With PBE+D3(BJ), we obtain for AsPN2F4 (space group #8) (remark: doubtful) a hole effective mass mh* harmonically averaged over directions of 3.201 mₑ.
Calculations on AlCuRuNb (space group #47) with r²SCAN yield a maximum first-shell Al–neighbour separation r_max of 2.691 Å.
With WC, we obtain for PbRu3O8 (space group C2/m) (remark: doubtful: it includes the strain energy of another functional's geometry) an E_f of -1.03 eV per atom.
Calculations on a two-dimensional (2D) nanosheet of VOBr (vanadium(III) oxybromide) (+2% biaxial strain in its plane) with optB86b-vdW+U (remark: doubtful: the run may have ended in a false, metastable or unconverged electronic or spin state) yield a theoretical energy band gap of 0.00 eV.